Simulation summary

compound, space group, system, theory, result
intermetallic SrMgPd2, R-3m, "(11-20) slab, 6.8 Å thick film", vdW-DF-C09, workfunction 3.14 eV
Na3NbSe4 (sodium niobium selenide), I-43m, "neutral Se monovacancy (V_{Se}), 32-site supercell", DFT-PBEsol, total spin magnetic moment of the cell 2 μB; maximum site-projected spin moment 0.893 μB